First-principles data

AlRuY (space group Pbcm)
functional: r²SCAN
resistivity–mean free path product along the worst axis: 28.4 ×10⁻¹⁶ Ω m²

Ta4Nb3Au2 (space group C2/m)
functional: r²SCAN
resistivity–mean free path product along the worst axis: 18.0 ×10⁻¹⁶ Ω m²

PdS₂ (space group Pnnm)
functional: r²SCAN
resistivity–mean free path product along the worst axis: 18.1 ×10⁻¹⁶ Ω m²

AlMgAg₂Se₄ (space group I4̄)
functional: r2SCAN+rVV10
resistivity–mean free path product along the worst axis: 44.6 ×10⁻¹⁶ Ω m²

Zn₂Y₅ (space group C2/c)
functional: r²SCAN
resistivity–mean free path product along the worst axis: 53.9 ×10⁻¹⁶ Ω m²
spin polarization of the current: 22 %

AlZnAg₂ (space group Cm)
functional: r²SCAN
resistivity–mean free path product along the worst axis: 11.7 ×10⁻¹⁶ Ω m²

Sc3RhB7 (space group Cmcm)
functional: r²SCAN
resistivity–mean free path product along the worst axis: 32.0 ×10⁻¹⁶ Ω m²

MoNb₂S₆ (space group C2/m)
functional: r2SCAN+rVV10
resistivity–mean free path product along the worst axis: 134 ×10⁻¹⁶ Ω m²

In₃IrSr (space group P2₁/m)
functional: r²SCAN
resistivity–mean free path product along the worst axis: 31.3 ×10⁻¹⁶ Ω m²

ZnPd₆Zr (space group P4/mmm)
functional: r²SCAN
resistivity–mean free path product along the worst axis: 17.5 ×10⁻¹⁶ Ω m²

Ni₃Pr₂Ge₅ (space group Ibam)
functional: r²SCAN
resistivity–mean free path product along the worst axis: 37.9 ×10⁻¹⁶ Ω m²

Zn₂YSr (space group P4/mmm)
functional: r²SCAN
resistivity–mean free path product along the worst axis: 21.0 ×10⁻¹⁶ Ω m²

Rh₅Ba₂Ge₄ (space group Fmmm)
functional: r²SCAN
resistivity–mean free path product along the worst axis: 43.7 ×10⁻¹⁶ Ω m²

IrNb₂B₂ (space group P4/mbm)
functional: r²SCAN
resistivity–mean free path product along the worst axis: 13.5 ×10⁻¹⁶ Ω m²

AgIrMg₄ (space group C2/m)
functional: r²SCAN
resistivity–mean free path product along the worst axis: 17.3 ×10⁻¹⁶ Ω m²

SmAgAs2 (space group P4/nmm)
functional: r²SCAN
resistivity–mean free path product along the worst axis: 382 ×10⁻¹⁶ Ω m²